Computed values

## an N vacancy with added O near the interface of Si3N4 on the polar faces of Al0.25Ga0.75N, 1.2 Å into the amorphous Si3N4 from interface 1, the metal face, (0001), of Al0.25Ga0.75N against Si3N4
HSE06 results
remark: one site in one model; not checked against measurements
ΔE(passivation) with O2 molecules as the source or sink of atoms, for εF at midgap in Al0.25Ga0.75N (negative values exothermic): -5.98 eV
passivation reaction energy (negative if exothermic) from H2O, releasing H2 (Fermi level at mid-gap of Al0.25Ga0.75N): -3.37 eV

## Si dangling bond (backed by two Si and one O) with added O near the interface of HfO2/SiO2 on Si(001), 0.6 Å into the Si from interface 1, the upper (001) face of Si against SiO2
HISS results
remark: one site in one model; the site was built around H, so may be tight; a lower structure may be missing; the passivant also bonds to other atoms; the defect moves or rebonds away from this site; not checked against measurements
passivation energy E_pass vs. molecular O2 (EF = Ev + Eg/2 of Si, exothermic if negative): -4.06 eV
passivation reaction energy (negative if exothermic) from H2O, releasing H2, Fermi level at mid-gap of Si: -1.31 eV